DFT results

## 2H-WS₂ (space group P63/mmc) with Nb replacing 3.12% of the W atoms (5.7×10²⁰ cm⁻³), layered bulk, neutral dopants in a periodic supercell, undoped r2SCAN+rVV10 lattice parameters, without SOC
HSE06 on r2SCAN+rVV10 geometries results
remark: this method missed its lab check
optical effective mass (undoped host with as many holes in rigid bands): 0.715 m_e
unscreened plasma energy (undoped host with as many holes in rigid bands): 1.05 eV

## substitutionally doped 2H-WS₂ (P63/mmc, P on S, site fraction 6.25%, N_P = 2.3×10²¹ cm⁻³), layered bulk, neutral dopants in a periodic supercell, undoped r2SCAN+rVV10 lattice parameters, without SOC
HSE06 on r2SCAN+rVV10 geometries results
remark: this method missed its lab check
optical effective mass (undoped host with as many holes in rigid bands): 0.779 m_e
unscreened plasma energy (undoped host with as many holes in rigid bands): 2.02 eV

## 4H-SiC:In (P63mc, [In] = 1.0×10²¹ cm⁻³, 2.08% of Si sites), neutral dopant in a periodic supercell, hexagonal site with 4 C neighbors, undoped r2SCAN lattice parameters, 3m site symmetry, without SOC
LAK on r2SCAN geometries results
remark: the same calculation in HSE06 missed its lab check; another form is close in energy, and other methods may prefer it
optical effective mass (undoped host with as many holes in rigid bands): 1.07 m_e
unscreened plasma energy (undoped host with as many holes in rigid bands): 1.14 eV

## P-doped SiGe (F-43m, 6.25% of Ge sites substituted, 1.5×10²¹ cm⁻³), ordered alloy phase, periodic dopants in the neutral charge state, undoped r2SCAN lattice vectors, spin-orbit effects omitted
TASK on r2SCAN geometries results
remark: the same calculation in HSE06 missed its lab check
optical effective mass (undoped host with as many electrons in rigid bands): 0.383 m_e
unscreened plasma energy (undoped host with as many electrons in rigid bands): 2.30 eV

## 4H-SiC:Sb (P63mc, [Sb] = 1.3×10²¹ cm⁻³, 2.78% of C sites), neutral dopant in a periodic supercell, hexagonal site with 4 Si neighbors, undoped r2SCAN lattice parameters, 3m site symmetry, without SOC
HSE06 on r2SCAN geometries results
remark: this method missed its lab check; another form is close in energy, and other methods may prefer it
optical effective mass (undoped host with as many electrons in rigid bands): 0.433 m_e
unscreened plasma energy (undoped host with as many electrons in rigid bands): 2.07 eV

## P-substituted Si₃Ge (P-4m2 host, Si-site dopant fraction 4.17%, N_P = 1.5×10²¹ cm⁻³), ordered alloy, periodic array of neutral dopants, site beside 4 Si, at the undoped r2SCAN lattice, site symmetry -42m, no spin-orbit coupling
TASK on r2SCAN geometries results
remark: the same calculation in HSE06 missed its lab check; another form is close in energy, and other methods may prefer it; the sampled k-points may miss some valleys
optical effective mass (undoped host with as many electrons in jellium): 0.450 m_e
unscreened plasma energy (undoped host with as many electrons in jellium): 2.15 eV

## cubic SiC (3C, F-43m) doped with 7.6×10²⁰ cm⁻³ As (1.56% of the C sites), periodic dopants in the neutral charge state, lattice vectors of the r2SCAN-relaxed undoped host, spin-orbit effects omitted
LAK on r2SCAN geometries results
remark: the same calculation in HSE06 missed its lab check
optical effective mass (undoped host with as many electrons in rigid bands): 0.352 m_e
unscreened plasma energy (undoped host with as many electrons in rigid bands): 1.72 eV

## 4H-SiC:As (P63mc, [As] = 1.0×10²¹ cm⁻³, 2.08% of Si sites), charge-neutral periodic doping, quasicubic site bonded to 4 carbon atoms, cell fixed to the undoped r2SCAN lattice, dopant site symmetry 3m, no spin-orbit interaction
TASK on r2SCAN geometries results
remark: the same calculation in HSE06 missed its lab check; another form is close in energy, and other methods may prefer it
optical effective mass (undoped host with as many electrons in rigid bands): 0.416 m_e
unscreened plasma energy (undoped host with as many electrons in rigid bands): 1.83 eV

## In-substituted SiGe (F-43m, 1.56% In occupancy on the Si site, 3.7×10²⁰ cm⁻³), ordered alloy phase, periodic dopants in the neutral charge state, undoped r2SCAN lattice vectors, spin-orbit effects omitted
DFT-r2SCAN results
remark: the same calculation in HSE06 missed its lab check
optical effective mass (undoped host with as many holes in rigid bands): 0.298 m_e
unscreened plasma energy (undoped host with as many holes in rigid bands): 1.30 eV

## zinc-blende SiC (3C, F-43m) with 6.25% Ga substitution on the Si sublattice (3.0×10²¹ dopants/cm³), periodic dopants in the neutral charge state, lattice vectors of the r2SCAN-relaxed undoped host, spin-orbit effects omitted
LAK on r2SCAN geometries results
remark: the same calculation in HSE06 missed its lab check
optical effective mass (undoped host with as many holes in rigid bands): 0.736 m_e
unscreened plasma energy (undoped host with as many holes in rigid bands): 2.38 eV

## Sb-substituted SiGe (F-43m, 1.56% Sb occupancy on the Ge site, 3.7×10²⁰ cm⁻³), ordered alloy phase, periodic dopants in the neutral charge state, undoped r2SCAN lattice vectors, spin-orbit effects omitted
HSE06 on r2SCAN geometries results
remark: this method missed its lab check
optical effective mass (undoped host with as many electrons in rigid bands): 0.326 m_e
unscreened plasma energy (undoped host with as many electrons in rigid bands): 1.25 eV

## SiGe (F-43m) with Al on 1.56% of the Si sites (3.7×10²⁰ cm⁻³), ordered alloy, periodic array of neutral dopants, at the undoped r2SCAN lattice, no spin-orbit coupling
LAK on r2SCAN geometries results
remark: the same calculation in HSE06 missed its lab check
optical effective mass (undoped host with as many holes in rigid bands): 0.314 m_e
unscreened plasma energy (undoped host with as many holes in rigid bands): 1.27 eV

## Si₃Ge (P-4m2 phase) in which phosphorus substitutes for 3.12% of the germanium (3.8×10²⁰ P atoms per cubic centimeter), ordered alloy phase, periodic dopants in the neutral charge state, undoped r2SCAN lattice vectors, spin-orbit effects omitted
TASK on r2SCAN geometries results
remark: the same calculation in HSE06 missed its lab check
optical effective mass (undoped host with as many electrons in rigid bands): 0.433 m_e
unscreened plasma energy (undoped host with as many electrons in rigid bands): 1.10 eV

## zinc-blende SiC (3C, F-43m) with 3.7% P substitution on the C sublattice (1.8×10²¹ dopants/cm³), periodic dopants in the neutral charge state, lattice vectors of the r2SCAN-relaxed undoped host, spin-orbit effects omitted
HSE06 on r2SCAN geometries results
remark: this method missed its lab check
optical effective mass (undoped host with as many electrons in rigid bands): 0.371 m_e
unscreened plasma energy (undoped host with as many electrons in rigid bands): 2.58 eV

## SiGe (F-43m) with Sb on 3.7% of the Si sites (8.7×10²⁰ cm⁻³), ordered alloy, periodic array of neutral dopants, at the undoped r2SCAN lattice, no spin-orbit coupling
HSE06 on r2SCAN geometries results
remark: this method missed its lab check
optical effective mass (undoped host with as many electrons in rigid bands): 0.368 m_e
unscreened plasma energy (undoped host with as many electrons in rigid bands): 1.80 eV

## 2H-MoSe₂ (space group P63/mmc) with Nb replacing 3.12% of the Mo atoms (5.0×10²⁰ cm⁻³), layered bulk, neutral dopants in a periodic supercell, undoped r2SCAN+rVV10 lattice parameters, without SOC
TASK on r2SCAN+rVV10 geometries results
remark: the same calculation in HSE06 missed its lab check; the sampled k-points may miss some valleys
optical effective mass (undoped host with as many holes in jellium): 0.950 m_e
unscreened plasma energy (undoped host with as many holes in jellium): 0.856 eV

## 2H-MoSe2 (P63/mmc) with Re on 2% of the Mo sites (3.2×10²⁰ cm⁻³), bulk layered crystal, periodic array of neutral dopants, at the undoped r2SCAN+rVV10 lattice, no spin-orbit coupling
r2SCAN on r2SCAN+rVV10 geometries results
remark: the same calculation in HSE06 missed its lab check
optical effective mass (undoped host with as many electrons in rigid bands): 0.638 m_e
unscreened plasma energy (undoped host with as many electrons in rigid bands): 0.835 eV

## Si₃Ge (space group P-4m2) in which B replaces 3.12% of the Ge atoms (3.8×10²⁰ cm⁻³), ordered alloy phase, periodic dopants in the neutral charge state, undoped r2SCAN lattice vectors, spin-orbit effects omitted
DFT-r2SCAN results
remark: the same calculation in HSE06 missed its lab check
optical effective mass (undoped host with as many holes in rigid bands): 0.324 m_e
unscreened plasma energy (undoped host with as many holes in rigid bands): 1.27 eV

## zinc-blende SiC (3C, F-43m) with 3.12% Ga substitution on the Si sublattice (1.5×10²¹ dopants/cm³), periodic dopants in the neutral charge state, lattice vectors of the r2SCAN-relaxed undoped host, spin-orbit effects omitted
TASK on r2SCAN geometries results
remark: the same calculation in HSE06 missed its lab check
optical effective mass (undoped host with as many holes in rigid bands): 0.675 m_e
unscreened plasma energy (undoped host with as many holes in rigid bands): 1.76 eV

## P-substituted SiGe (F-43m, 3.7% P occupancy on the Ge site, 8.7×10²⁰ cm⁻³), ordered alloy phase, periodic dopants in the neutral charge state, undoped r2SCAN lattice vectors, spin-orbit effects omitted
DFT-r2SCAN results
remark: the same calculation in HSE06 missed its lab check
optical effective mass (undoped host with as many electrons in rigid bands): 0.377 m_e
unscreened plasma energy (undoped host with as many electrons in rigid bands): 1.78 eV

## 3C-SiC (F-43m) with Bi on 3.7% of the Si sites (1.8×10²¹ cm⁻³), periodic array of neutral dopants, at the undoped r2SCAN lattice, no spin-orbit coupling
HSE06 on r2SCAN geometries results
remark: this method missed its lab check
optical effective mass (undoped host with as many electrons in rigid bands): 0.371 m_e
unscreened plasma energy (undoped host with as many electrons in rigid bands): 2.58 eV

## 1.5×10²¹ cm⁻³ Sb-doped Si₃Ge (P-4m2 host, Ge-site dopant fraction 12.5%), ordered alloy phase, periodic dopants in the neutral charge state, undoped r2SCAN lattice vectors, spin-orbit effects omitted
TASK on r2SCAN geometries results
remark: the same calculation in HSE06 missed its lab check; the sampled k-points may miss some valleys
optical effective mass (undoped host with as many electrons in jellium): 0.450 m_e
unscreened plasma energy (undoped host with as many electrons in jellium): 2.15 eV

## hexagonal SiC (4H, P6₃mc) containing 3.8×10²⁰ As atoms/cm³ in place of 0.781% of the Si atoms, charge-neutral periodic doping, quasicubic site bonded to 4 carbon atoms, cell fixed to the undoped r2SCAN lattice, dopant site symmetry 3m, no spin-orbit interaction
TASK on r2SCAN geometries results
remark: the same calculation in HSE06 missed its lab check; another form is close in energy, and other methods may prefer it
optical effective mass (undoped host with as many electrons in rigid bands): 0.391 m_e
unscreened plasma energy (undoped host with as many electrons in rigid bands): 1.15 eV

## Al-substituted SiGe (F-43m, 1.56% Al occupancy on the Ge site, 3.7×10²⁰ cm⁻³), ordered alloy phase, periodic dopants in the neutral charge state, undoped r2SCAN lattice vectors, spin-orbit effects omitted
TASK on r2SCAN geometries results
remark: the same calculation in HSE06 missed its lab check
optical effective mass (undoped host with as many holes in rigid bands): 0.273 m_e
unscreened plasma energy (undoped host with as many holes in rigid bands): 1.36 eV

## Tl-substituted SiGe (F-43m, 1.56% Tl occupancy on the Ge site, 3.7×10²⁰ cm⁻³), ordered alloy phase, periodic dopants in the neutral charge state, undoped r2SCAN lattice vectors, spin-orbit effects omitted
DFT-r2SCAN results
remark: the same calculation in HSE06 missed its lab check
optical effective mass (undoped host with as many holes in rigid bands): 0.298 m_e
unscreened plasma energy (undoped host with as many holes in rigid bands): 1.30 eV

## Ga-doped SiGe (F-43m, 6.25% of Ge sites substituted, 1.5×10²¹ cm⁻³), ordered alloy phase, periodic dopants in the neutral charge state, undoped r2SCAN lattice vectors, spin-orbit effects omitted
LAK on r2SCAN geometries results
remark: the same calculation in HSE06 missed its lab check
optical effective mass (undoped host with as many holes in rigid bands): 0.363 m_e
unscreened plasma energy (undoped host with as many holes in rigid bands): 2.36 eV

## cubic SiC (3C, F-43m) doped with 4.5×10²⁰ cm⁻³ Te (0.926% of the Si sites), periodic dopants in the neutral charge state, lattice vectors of the r2SCAN-relaxed undoped host, spin-orbit effects omitted
LAK on r2SCAN geometries results
remark: the same calculation in HSE06 missed its lab check
optical effective mass (undoped host with as many electrons in rigid bands): 0.358 m_e
unscreened plasma energy (undoped host with as many electrons in rigid bands): 1.86 eV

## P-substituted SiGe (F-43m, 0.926% P occupancy on the Si site, 2.2×10²⁰ cm⁻³), ordered alloy phase, periodic dopants in the neutral charge state, undoped r2SCAN lattice vectors, spin-orbit effects omitted
TASK on r2SCAN geometries results
remark: the same calculation in HSE06 missed its lab check
optical effective mass (undoped host with as many electrons in rigid bands): 0.306 m_e
unscreened plasma energy (undoped host with as many electrons in rigid bands): 0.988 eV

## 2H-WS2 (P63/mmc) with Ta on 3.12% of the W sites (5.7×10²⁰ cm⁻³), bulk layered crystal, periodic array of neutral dopants, at the undoped r2SCAN+rVV10 lattice, no spin-orbit coupling
r2SCAN on r2SCAN+rVV10 geometries results
remark: the same calculation in HSE06 missed its lab check
optical effective mass (undoped host with as many holes in rigid bands): 0.765 m_e
unscreened plasma energy (undoped host with as many holes in rigid bands): 1.02 eV

## Ga-substituted SiGe (F-43m, 0.926% Ga occupancy on the Si site, 2.2×10²⁰ cm⁻³), ordered alloy phase, periodic dopants in the neutral charge state, undoped r2SCAN lattice vectors, spin-orbit effects omitted
DFT-r2SCAN results
remark: the same calculation in HSE06 missed its lab check
optical effective mass (undoped host with as many holes in rigid bands): 0.288 m_e
unscreened plasma energy (undoped host with as many holes in rigid bands): 1.02 eV

## P-doped SiGe (F-43m, 6.25% of Si sites substituted, 1.5×10²¹ cm⁻³), ordered alloy phase, periodic dopants in the neutral charge state, undoped r2SCAN lattice vectors, spin-orbit effects omitted
TASK on r2SCAN geometries results
remark: the same calculation in HSE06 missed its lab check; the sampled k-points may miss some valleys
optical effective mass (undoped host with as many electrons in jellium): 0.380 m_e
unscreened plasma energy (undoped host with as many electrons in jellium): 2.31 eV

## Si₃Ge (P-4m2 phase) in which phosphorus substitutes for 0.694% of the silicon (2.5×10²⁰ P atoms per cubic centimeter), ordered alloy, periodic array of neutral dopants, site beside 4 Si, at the undoped r2SCAN lattice, site symmetry -42m, no spin-orbit coupling
DFT-r2SCAN results
remark: the same calculation in HSE06 missed its lab check; another form is close in energy, and other methods may prefer it
optical effective mass (undoped host with as many electrons in rigid bands): 0.435 m_e
unscreened plasma energy (undoped host with as many electrons in rigid bands): 0.892 eV